| crystal | symmetry | case | functional | remark | result |
|---|---|---|---|---|---|
| tetragonal Mn2YGe2C | P4/mmm, #123 | spins alternating (110) planes | GGA-PBE | - | density 7.000 g/cc; ⟨d_NN⟩ 2.259 Å |
| InGaAl2O6 | R3 | -2.4% biaxial strain in the (10-10) plane | DFT-LDA | doubtful | hole effective mass (harmonic mean over directions) 1.643 m₀ |